We ran DFT (r2SCAN) on La2Al3Sn3 in Pmmm, no. 47 and found that its bulk modulus is 59 GPa.
We ran r²SCAN+rVV10 on Cs3Sm2TbS6 in C2/m, no. 12 (remark: 4f levels left out) and found that its calculated band gap is 2.39 eV.